| crystal | space group | functional | mean net atomic charge of Ta from Bader analysis [e] | mean net atomic charge of V from Bader analysis [e] | mean net atomic charge of Cr from Bader analysis [e] |
|---|---|---|---|---|---|
| Ta2VCr3 | R-3m | r2SCAN | 0.60 | 0.32 | -0.51 |